Simulation summary

With r2SCAN, we obtain for magnesium at the manganese position (Mg_Mn) in L10 MnPd [P4/mmm] (1 in 16) a ΔE_sub of -0.34 eV. Calculations on Pt2Ni3(110) [I4/mmm] (3.8 Å film) with HSE06 (remark: doubtful: the cells may be in different spin or electronic states, so their differences needn't come from the stated change) yield a workfunction of 4.98 eV. Calculations on the (11-20) surface of PtPdNi2 [R-3m] (4.0 Å film) with r2SCAN yield a magnetic moment of 0.66 μB per atom. Calculations on a neutral carbon-on-silicon antisite defect (C_Si) in V4AuSiC2 [P-6m2] (32-atom cell, from the pure elements) with MACE-MPA-0 (machine-learned potential) yield a defect formation enthalpy ΔHf of 2.46 eV. With SevenNet-0 (machine-learned potential), we obtain for tellurium at the selenium position (Te_Se) (site 1 of 3) in a sheet of Hf2SSe3 (1 in 18) a ΔE_sub of 0.66 eV. Calculations on ZrAu2Ga(110) [Fm-3m] (4.6 Å film) with r2SCAN yield a D(E) averaged from about 0.2 eV below to about 0.2 eV above EF of 0.748 states/eV per atom. With HSE06, we obtain for a neutral tellurium monovacancy (V_Te) in Cd8S5SeTe2 [Pmm2] (32-atom cell) a calculated max. energy gap near EF of 1.575 eV and a calculated occupied-unoccupied gap of 1.575 eV. Calculations on ThCd2(10-11) [P6/mmm] (10.6 Å film) with PET-OMat-S (machine-learned potential) yield an E_surf of 0.82 J m-2. With r2SCAN, we obtain for fluorine at the nitrogen position (F_N) (site 1 of 4) in ZrTi6N7 [R-3m] (14.3% F) a D(E) averaged from about 0.4 eV below to about 0.4 eV above EF of 0.471 states/eV per atom. Calculations on MgCdSe2 [P-4m2] with HSE06 yield a calculated max. energy gap near EF of 2.437 eV and a calculated occupied-unoccupied gap of 2.437 eV. Calculations on KLaO2 [P6_3/mmc] with r2SCAN yield an a-axis length of 3.706 Å and a c-axis lattice parameter of 12.55 Å. With HSE06, we obtain for Ga4Al3Sb7 [R3] a calculated max. energy gap near EF of 1.333 eV and a calculated occupied-unoccupied gap of 1.333 eV. With BEEF-vdW, we obtain for a neutral V vacancy in Zr2V3Pt [P63/mmc] (36-atom cell) a D(E) averaged from about 0.4 eV below to about 0.4 eV above EF of 1.111 states/eV per atom. Calculations on a neutral selenium monovacancy (V_Se) in a sheet of Hf3Se2 (20-atom cell) with HSE06 yield a calculated occupied-unoccupied gap of 0.000 eV. With PBEsol, we obtain for a (010) surface slab of Al5P3As2 (about 8 Å thick ({110} on the underlying cubic axes)) an a-axis length of 9.627 Å, a cell parameter along the b axis of 13.03 Å, a mean nearest-neighbour (NN) spacing of 2.359 Å and a vertical height h between the lowest and highest atoms of 6.476 Å. With r2SCAN, we obtain for phosphorus at the silicon position (P_Si) (site 4 of 4) in TiSi4C5 [Cm] (1 in 12) an a-axis length of 10.41 Å, a cell parameter along the b axis of 3.105 Å, a c-axis lattice parameter of 7.688 Å, a mean dopant-site bond length (CN = 4) of 1.813 Å and an atomic volume change ΔΩ/Ω0 of -0.694 %. Calculations on a (110) surface slab of SrLaAgIn (about 8 Å thick, with Al for the outermost In) with HSE06 yield a calculated band gap Eg of 0.00 eV. Calculations on Ag4Al(110) [I4/m] (4.5 Å film) with HISS (remark: doubtful: it includes the strain energy of another functional's geometry) yield an E_surf of 1.06 J m-2. With PET-MAD-S 1.6 (machine-learned potential), we obtain for Cd4HgS3Se2 [R3m] a stiffness matrix element C44 of 12.24 GPa, a Poisson's ratio from the Hill-averaged bulk and shear moduli of 0.377, a vL (polycrystal) of 3.611 km/s, a vt (polycrystal) of 1.607 km/s and a Debye temperature (elastic) of 180.3 K. With r2SCAN, we obtain for indium at the mercury position (In_Hg) (site 1 of 3) in Hg5ZnTe6 [Pmm2] (1 in 10) an a-axis length of 4.567 Å, a cell parameter along the b axis of 13.99 Å, a c-axis lattice parameter of 6.519 Å, a mean dopant-site bond length (CN = 4) of 2.856 Å and an atomic volume change ΔΩ/Ω0 of 1.185 %. With r2SCAN+D3(BJ), we obtain for Ag4CuIn(110) [P4/mmm] (8.4 Å film) a D(E) averaged from about 0.2 eV below to about 0.2 eV above EF of 0.345 states/eV per atom. With PBEsol, we obtain for Hf3ZrCo4Ni4Zn4 [P-43m] a D(E) averaged from about 0.4 eV below to about 0.4 eV above EF of 0.707 states/eV per atom, a max. Γ phonon freq. (computed cell) of 239.1 cm⁻¹ and an enthalpy of mixing ΔH_mix from the F-43m end members ZrCoNiZn and HfCoNiZn of 0.264 meV/atom. Calculations on Sc3Rh2PdGa3(10-10) [P-62m] (18.6 Å film) with vdW-DF2 (remark: doubtful) yield a D(E) averaged from about 0.2 eV below to about 0.2 eV above EF of 0.702 states/eV per atom. With r2SCAN, we obtain for Y3GaSi3(100) [Imm2] (9.7 Å film) a D(E) averaged from about 0.2 eV below to about 0.2 eV above EF of 0.591 states/eV per atom.